Compound; Method; Remark; Adsorption Gibbs free energy ΔG_ads(T, p) at T = 200 °C and p = 10 Pa, harmonic approximation [eV]; Adsorption Gibbs free energy ΔG_ads(T, p) at T = 300 °C and p = 10 Pa, harmonic approximation [eV]; Adsorption Gibbs free energy ΔG_ads(T, p) at T = 400 °C and p = 10 Pa, harmonic approximation [eV]
HN(CH3)2/HfSi(210) (Si termination, lattice parameters b < c < a); r²SCAN+rVV10//rev-vdW-DF2; the same calculation in rev-vdW-DF2 missed its lab check on binding energies; -0.36; -0.11; 0.13
cyclo[CH(SiI3)CHCHCHCH](ads) on CoSi(100), Co/Si-terminated; rev-vdW-DF2; this method missed its lab check on binding energies; -0.78; -0.46; -0.15